Simulation summary

DFT-r2SCAN gives tetragonal Ti2NiZn5 (I4/mmm) an a-axis length of 3.874 Å, a c of 14.78 Å, a density of 7.207 g/cm³, a nearest-neighbor distance averaged over all atoms of 2.610 Å, a minimum first-shell distance around Zn of 2.577 Å and a maximum first-shell Zn–neighbour separation r_max of 2.855 Å.
DFT-r2SCAN gives BaPbSn2O6 (Pmm2) (-1.5% biaxial strain in the (010) plane) an a-axis length of 4.059 Å, a b of 8.309 Å, a c of 4.057 Å, a density of 8.227 g/cm³, a nearest-neighbor distance averaged over all atoms of 2.170 Å and a minimum first-shell distance around Pb of 2.565 Å.